First-principles data

According to MACE-MPA-0+D3(BJ) (machine-learned potential), AlIn2Si3C3N3 in P31m has a shear modulus (Hill average) of 96.44 GPa, a Young's modulus (Hill average) of 245.6 GPa, a highest zone-centre vibration of the computed cell of 750.3 cm⁻¹, an energy of mixing from AlSiCN and InSiCN in the P3m1 structure of -6.010 meV/atom, a Poisson's ratio (Hill average) of 0.273 and a Vickers hardness (empirical estimate) of 14.56 GPa.
At the rigid-ion Morse (force field) level, BaSrZr2O6 in I-42m shows a shear modulus (Hill average) of 97.78 GPa, a Young's modulus (Hill average) of 243.2 GPa, an elastic constant C11 of 252.7 GPa, an elastic constant C12 of 99.60 GPa, an elastic constant C13 of 87.90 GPa and an elastic constant C33 of 387.4 GPa.
According to PET-MAD-S 1.6 (machine-learned potential), CaMg3C6 in Pm has a shear modulus (Hill average) of 37.31 GPa, a Young's modulus (Hill average) of 98.19 GPa, a highest zone-centre vibration of the computed cell of 1763 cm⁻¹, an energy of mixing from Mg2C3 and Ca2C3 in the Pnnm structure of 16.93 meV/atom, a Poisson's ratio (Hill average) of 0.316 and a longitudinal speed of sound in a polycrystal of 7.849 km/s.
At the SevenNet-0 (machine-learned potential) level, TiTaZnC in R3m shows a shear modulus (Hill average) of 54.79 GPa, a Young's modulus (Hill average) of 143.9 GPa, an elastic constant C11 of 229.9 GPa, an elastic constant C12 of 99.07 GPa, an elastic constant C13 of 86.88 GPa and an elastic constant C33 of 168.5 GPa.
At the MACE-MPA-0 (machine-learned potential) level, BaPt2Al2 in P4/nmm shows a shear modulus (Hill average) of 24.53 GPa, a Young's modulus (Hill average) of 66.51 GPa, an elastic constant C11 of 121.3 GPa, an elastic constant C12 of 38.75 GPa, an elastic constant C13 of 67.22 GPa and an elastic constant C33 of 103.2 GPa.
According to SevenNet-l3i5 (machine-learned potential), InGaAlP3 in Cmc2_1 has a shear modulus (Hill average) of 37.06 GPa, a Young's modulus (Hill average) of 94.07 GPa, a Poisson's ratio (Hill average) of 0.269, a Vickers hardness (empirical estimate) of 5.596 GPa, a longitudinal speed of sound in a polycrystal of 5.611 km/s and a transverse speed of sound in a polycrystal of 3.154 km/s.
According to PET-OMat-S (machine-learned potential), CaMg5Ag2 in Immm has a shear modulus (Hill average) of 17.30 GPa, a Young's modulus (Hill average) of 44.94 GPa, a Poisson's ratio (Hill average) of 0.299, a longitudinal speed of sound in a polycrystal of 4.232 km/s, a transverse speed of sound in a polycrystal of 2.268 km/s and an elastic Debye temperature of 264.1 K.
At the MACE-MPA-0 (machine-learned potential) level, Ti5FeN6 in C2/m (remark: not the ground state) shows a shear modulus (Hill average) of 136.3 GPa, a Young's modulus (Hill average) of 331.6 GPa, a Poisson's ratio (Hill average) of 0.216, a longitudinal speed of sound in a polycrystal of 8.188 km/s, a transverse speed of sound in a polycrystal of 4.927 km/s and an elastic Debye temperature of 770.2 K.
According to PET-OMAD-S (machine-learned potential), CaRu4Sn6 in I-42m has a shear modulus (Hill average) of 62.92 GPa, a Young's modulus (Hill average) of 160.8 GPa, an elastic constant C11 of 207.8 GPa, an elastic constant C12 of 61.38 GPa, an elastic constant C13 of 87.49 GPa and an elastic constant C33 of 199.5 GPa.
At the MACE-MPA-0 (machine-learned potential) level, Ba4SbTe2Br in I4/mmm shows a shear modulus (Hill average) of 15.57 GPa, a Young's modulus (Hill average) of 38.78 GPa, an elastic constant C11 of 65.12 GPa, an elastic constant C12 of 7.57 GPa, an elastic constant C13 of 7.01 GPa and an elastic constant C33 of 55.31 GPa.
At the SevenNet-0 (machine-learned potential) level, Ti4Ta3VN4 in I4mm shows a shear modulus (Hill average) of 79.54 GPa, a Young's modulus (Hill average) of 215.0 GPa, a highest zone-centre vibration of the computed cell of 492.4 cm⁻¹, a Poisson's ratio (Hill average) of 0.351, a longitudinal speed of sound in a polycrystal of 6.172 km/s and a transverse speed of sound in a polycrystal of 2.955 km/s.
According to PET-OMat-S (machine-learned potential), Ba2Mn2Al5In in I4/mmm has a shear modulus (Hill average) of 43.68 GPa, a Young's modulus (Hill average) of 105.2 GPa, a highest zone-centre vibration of the computed cell of 390.2 cm⁻¹, an energy of mixing from BaMnAl3 and BaMnIn3 in the Pm-3m structure of 14.88 meV/atom, a Poisson's ratio (Hill average) of 0.204 and a longitudinal speed of sound in a polycrystal of 5.034 km/s.
According to PBEsol, Pb3CdS2Te2 in Pm has a shear modulus (Hill average) of 21.77 GPa, a Young's modulus (Hill average) of 56.79 GPa and a Poisson's ratio (Hill average) of 0.304.
According to MACE-MPA-0 (machine-learned potential), Sr2In2Al in C2/m has a shear modulus (Hill average) of 18.47 GPa, a Young's modulus (Hill average) of 46.25 GPa, a Poisson's ratio (Hill average) of 0.252, a longitudinal speed of sound in a polycrystal of 3.476 km/s, a transverse speed of sound in a polycrystal of 2.002 km/s and an elastic Debye temperature of 210.4 K.
According to PET-OMat-S (machine-learned potential), CsRbNiCl5 in Imm2 has a shear modulus (Hill average) of 4.53 GPa, a Young's modulus (Hill average) of 11.83 GPa, a highest zone-centre vibration of the computed cell of 339.6 cm⁻¹, an energy of mixing from Cs2NiCl5 and Rb2NiCl5 in the I4mm structure of 3.483 meV/atom, a Poisson's ratio (Hill average) of 0.306 and a longitudinal speed of sound in a polycrystal of 2.378 km/s.
According to r2SCAN, ScAl4As3Se3 in Pmm2 has a shear modulus (Hill average) of 19.83 GPa, a Young's modulus (Hill average) of 52.13 GPa, an energy of mixing from Al5As3Se3 and Sc5As3Se3 in the Pmm2 structure of 57.35 meV/atom, a Poisson's ratio (Hill average) of 0.315, a longitudinal speed of sound in a polycrystal of 4.476 km/s and a transverse speed of sound in a polycrystal of 2.328 km/s.
At the PBEsol level, InGa4AsSb4 in Imm2 shows a shear modulus (Hill average) of 29.78 GPa, a Young's modulus (Hill average) of 75.00 GPa, a Poisson's ratio (Hill average) of 0.259, a Vickers hardness (empirical estimate) of 4.497 GPa, a longitudinal speed of sound in a polycrystal of 4.050 km/s and a transverse speed of sound in a polycrystal of 2.310 km/s.
At the PET-MAD-S 1.6+D3(BJ) (machine-learned potential) level, Mg2NbAs3 in Cmc2_1 shows a shear modulus (Hill average) of 17.15 GPa, a Young's modulus (Hill average) of 47.15 GPa, a highest zone-centre vibration of the computed cell of 281.1 cm⁻¹, a Poisson's ratio (Hill average) of 0.375, a longitudinal speed of sound in a polycrystal of 4.455 km/s and a transverse speed of sound in a polycrystal of 1.994 km/s.
According to PET-MAD-S 1.6 (machine-learned potential), ordered PdSe0.25S0.75 in P-1 has a shear modulus (Hill average) of 31.79 GPa, a Young's modulus (Hill average) of 87.76 GPa, a highest zone-centre vibration of the computed cell of 379.1 cm⁻¹, an energy of mixing from PdSe and PdS in the P42/m structure of 0.871 meV/atom, a Poisson's ratio (Hill average) of 0.380 and a longitudinal speed of sound in a polycrystal of 4.865 km/s.
At the PET-OMAD-S (machine-learned potential) level, ZrAgAl in P-62m shows a shear modulus (Hill average) of 52.14 GPa, a Young's modulus (Hill average) of 136.3 GPa, an elastic constant C11 of 178.3 GPa, an elastic constant C12 of 72.58 GPa, an elastic constant C13 of 100.6 GPa and an elastic constant C33 of 155.4 GPa.
At the PET-MAD-S 1.6+D3(BJ) (machine-learned potential) level, FrYS2 in R-3m shows a shear modulus (Hill average) of 25.01 GPa, a Young's modulus (Hill average) of 62.63 GPa, a Poisson's ratio (Hill average) of 0.252, a longitudinal speed of sound in a polycrystal of 3.788 km/s, a transverse speed of sound in a polycrystal of 2.181 km/s and an elastic Debye temperature of 232.8 K.
According to PET-OMat-S (machine-learned potential), Cu3SnSb in P2_1/m has a shear modulus (Hill average) of 17.90 GPa, a Young's modulus (Hill average) of 50.13 GPa, a highest zone-centre vibration of the computed cell of 178.6 cm⁻¹, a Poisson's ratio (Hill average) of 0.400, a longitudinal speed of sound in a polycrystal of 3.624 km/s and a transverse speed of sound in a polycrystal of 1.477 km/s.
According to PET-OMat-S (machine-learned potential), TaFeGe in P6_3mc has a shear modulus (Hill average) of 68.56 GPa, a Young's modulus (Hill average) of 180.4 GPa, an elastic constant C11 of 299.9 GPa, an elastic constant C12 of 120.6 GPa, an elastic constant C13 of 126.4 GPa and an elastic constant C33 of 174.3 GPa.
At the PET-MAD-S 1.6+D3(BJ) (machine-learned potential) level, NaSr2O6At in Fm-3m shows a shear modulus (Hill average) of 66.88 GPa, a Young's modulus (Hill average) of 161.9 GPa, an elastic constant C11 of 208.1 GPa, an elastic constant C12 of 35.85 GPa, an elastic constant C44 of 56.43 GPa and a highest zone-centre vibration of the computed cell of 732.4 cm⁻¹.